CdI2-type vanadium(II) iodide [P3̄m1], +3% uniaxial strain parallel to [11̄00]; HSE06+D3; lowest optical phonon at the zone centre (negative if imaginary): 85.48 cm⁻¹
rhombohedral Ca₂LaNbO₆ [R3], under an applied pressure of 8 GPa; DFT (r2SCAN) (remark: without LO-TO splitting); top optical phonon: 755 cm-1
trigonal RbIrSe₂ [P3̄m1]; rSCAN; energy of formation: -0.72 eV/atom
orthorhombic MgHg₂Se₂Te [Imm2]; hybrid DFT (HSE06); energy of formation: -0.60 eV/atom
orthorhombic Mg₃CdO₄ [Imm2]; optPBE-vdW; volume: 12.6 Å³/atom
monoclinic CaZn₂P [Cm]; DFT (PBEsol); density of states within about 0.2 eV of the Fermi level: 0.304 states/eV per atom; mean Fermi velocity: 5.779 10⁵ m/s; Drude plasma energy (mean over directions): 3.898 eV; resistivity times mean free path, ρλ (mean over directions): 21.32 10⁻¹⁶ Ω m²
Rh2ZnAl [Fm-3m]; MACE-MPA-0 (machine-learned potential) (remark: without LO-TO splitting); top optical phonon: 280 cm-1
tetragonal TaRu₅Si₄ [P4/mmm], under an applied pressure of 4 GPa; hybrid DFT (HSE06); calculated band gap: 0.00 eV
monoclinic In₄S₄TeSe [C2/m]; PET-MAD-S 1.6 (machine-learned potential) (remark: without LO-TO splitting); top optical phonon: 315 cm-1
AlNbO4 [Cmmm]; QSGW; calculated smallest direct gap: 4.159 eV
SrAu5 [P6/mmm]; PET-OMat-S (machine-learned potential) (remark: without LO-TO splitting); top optical phonon: 160 cm-1
cubic Al₄N₃P [P4̄3m], under an applied pressure of 4 GPa; hybrid DFT (HSE06); calculated band gap: 0.58 eV
cubic Ba₂ZnGe [Fm3̄m]; DFT (PBEsol); lowest optical phonon at the zone centre (negative if imaginary): 70.65 cm⁻¹
monoclinic La₆As₃P [Cm], +1.5% uniaxial strain parallel to [100]; AM05; density of states within about 0.2 eV of the Fermi level: 0.878 states/eV per atom
monoclinic Tl₃TeI [C2/m]; DFT (LDA); mean electron mass: 0.24 m_e
tetragonal silver zinc phosphate (AgZnPO₄) [I4̄], (001) plane strained biaxially by -0.8%; revM06; calculated band gap: 5.81 eV
monoclinic TaNbAs₂ [Pc]; DFT (r2SCAN); highest zone-centre vibration of the computed cell: 287.0 cm⁻¹; energy of mixing from TaAs and NbAs in the I41md structure: -1.725 meV/atom
orthorhombic TaNbRh₂Pt₂Zn₂ [C222]; WC; density of states within about 0.2 eV of the Fermi level: 0.395 states/eV per atom
tetragonal NaSr₂AsO [P4/mmm]; hybrid DFT (HSE06); calculated band gap: 1.20 eV
rhombohedral CaYAsS [R3m]; DFT (r2SCAN); lowest optical phonon at the zone centre (negative if imaginary): 138.7 cm⁻¹; mean lattice thermal conductivity at 300 K: 7.529 W/(m K); lattice thermal conductivity across the c axis at 300 K: 8.367 W/(m K); lattice thermal conductivity along the c axis at 300 K: 5.852 W/(m K); mean lattice thermal conductivity at 300 K with a single isotope of each element: 7.639 W/(m K)
tetragonal Ti₂InGa [P4/mmm]; DFT (PBEsol); density of states within about 0.2 eV of the Fermi level: 0.742 states/eV per atom; mean Fermi velocity: 3.306 10⁵ m/s; Drude plasma energy (mean over directions): 4.021 eV; Drude plasma energy (in the basal plane): 4.615 eV; Drude plasma energy (along c): 2.431 eV; resistivity times mean free path, ρλ (mean over directions): 12.29 10⁻¹⁶ Ω m²
VNO2F6 [Cmmm], at 3 GPa; rVV10 (remark: doubtful: it relaxed to a cell whose proportions differ from the given one's by over 8%; without LO-TO splitting); top optical phonon: 2327 cm-1
L12 TiPd₃; SevenNet-l3i5 (machine-learned potential); lowest optical phonon at the zone centre (negative if imaginary): 48.81 cm⁻¹
TaNbGe3As [Cm]; hybrid DFT (HSE06); volume: 17.6 Å³/atom